Simulation summary

- Bi_2 on unpassivated Si(100) p(2×2) (buckled-dimer reconstruction), lowest in energy among the flat-lying isomers: r2SCAN+rVV10 shortest intracluster Bi–Bi distance 3.04 Å, d_min to surface Si 2.70 Å, Bader charge transfer from the cluster to the support (positive when the cluster loses electrons) 0.17 e, m_s of the cluster (Hirshfeld, net) 0.0 μ_B, adhesion energy from a single-point free-cluster reference at the supported geometry (positive if bound) 5.03 eV
- a 5-atom Bi cluster on monolayer 1T-SnS2, lowest heaped or upright form: r2SCAN+rVV10 shortest intracluster Bi–Bi distance 2.95 Å, d_min to surface S 3.17 Å, Bader charge transfer from the cluster to the support (positive when the cluster loses electrons) 0.86 e, m_s of the cluster (Hirshfeld, net) 0.0 μ_B, adhesion energy from a single-point free-cluster reference at the supported geometry (positive if bound) 1.85 eV